Calculated properties

Compound & Space group & Case & Method & Mean distance to the nearest neighbour [Å] & Distance between the film's outermost nuclei [Å] & Shortest distance between two atoms [Å] \\
\hline
hexagonal C$_2$GaGeSc$_4$(11$\bar{2}$0) surface & #187 & film thickness 4.9 Å & r²SCAN & 2.278 & 3.126 & 2.123 \\